First-principles data

Pb3Nb2O8 (C2) / DFT (PBEsol) (remark: doubtful) / effective mass of electrons 1.17 mₑ